Compound; Case; Theory; Remark; Solute segregation energy, referenced to a substitutional site in bulk Cu (negative values favour segregation) [eV]
Mg at the Σ17 (410)[001] symmetric tilt grain boundary in fcc Cu; substituting for Cu 1.9 Å from the boundary plane, one solute atom per 0.79 nm²; r²SCAN; this method missed its lab check; -0.10